Computed values

Crystal & Space group & Case & Functional & Remark & E$_{surf}$ [J m⁻²] \\
\hline
InGaAlP3 & Cc & (010) surface, 11.9 Å film & HISS & doubtful: it includes the strain energy of another functional's geometry & 0.95 \\
PdTi$_{2}$Ge$_{2}$ & P4/mbm & (100) facet, 9.6 Å thick layer & PBEsol & - & 1.95 \\
LaAuZn$_{2}$Si & Imm2 & (010) facet, 12.7 Å thick layer & PBEsol & - & 1.29 \\
Hf$_{2}$N$_{2}$Se & Immm & (010) facet, 12.3 Å thick layer & r²SCAN+D3(BJ) & doubtful: it includes the strain energy of another functional's geometry & 1.26 \\
Rb$_{5}$H$_{3}$Cl$_{2}$ & C2/m & (010) facet, 6.5 Å thick layer & PBEsol & doubtful: the cells may differ in a second way, such as a distortion that only some of them made, so their differences needn't come from the stated change & 0.24 \\
YCo$_{4}$Sn$_{2}$Ge$_{4}$ & I$\bar{4}$2m & (100) facet, 9.8 Å thick layer & BEEF-vdW & doubtful: it includes the strain energy of another functional's geometry & 1.35 \\
Hf$_{4}$ZrC$_{5}$ & I4/m & (110) facet, 10.3 Å thick layer & r2SCAN & - & 2.83 \\
Ru3CoNiAl5 & P4mm & (110) surface, 4.2 Å film & BEEF-vdW & doubtful: it includes the strain energy of another functional's geometry & 2.29 \\
ZrPd$_{2}$Cu & Pmmn & (100) facet, 4.6 Å thick layer & EAM (force field) & - & 1.76 \\
Pb4SnS3Se2 & Cm & (010) surface, 4.2 Å film & r2SCAN & - & 0.19 \\
Au$_{2}$Ag & Cmcm & (100) facet, 4.1 Å thick layer & PBEsol & - & 1.20 \\
La$_{3}$Pd$_{2}$NiSn$_{3}$ & P$\bar{6}$2m & (10$\bar{1}$0) facet, 19.7 Å thick layer & PBEsol & - & 1.18 \\
B2NP & Pmc21 & (110) surface, 7.5 Å film & WC & doubtful: it includes the strain energy of another functional's geometry & 0.79 \\
TaWMo$_{2}$ & Imm2 & (010) facet, 4.5 Å thick layer & EAM (force field) & - & 2.25 \\
Gd$_{2}$CCl & R$\bar{3}$m & (11$\bar{2}$0) facet, 7.3 Å thick layer & PBEsol & - & 1.26 \\
Mg$_{2}$CdZnO$_{4}$ & P3m1 & (11$\bar{2}$0) facet, 6.7 Å thick layer & MACE-MPA-0 (machine-learned potential) & - & 0.96 \\